HoTlSe2 in R-3m, #166 by WC -> calculated band gap 0.0 eV
Cs2UO4 (cesium uranate) in Cmmm, #65, +3% uniaxial strain along [100] by r2SCAN meta-GGA -> volume 27 Å³/atom
Rb2PdPtO4 in C2, #5, Amm2 order by TASK -> density of states within about 0.4 eV of the Fermi level 0.690 states/eV per atom
RbHg2GaTe4 in I222, #23, on the lattice of RbHg2InTe4 by vdW-DF-cx (remark: doubtful) -> hole mass (harmonic mean over directions) 1.411 m_e